Computed values

| crystal | space group | theory | absorption of a small sphere in water (400 to 700 nm) [μm²/μm³] | absorption of a small sphere in water (700 to 1350 nm) [μm²/μm³] |
|---|---|---|---|---|
| cubic AlCoZnZr | No. 216 | r²SCAN | 11 | 3.3 |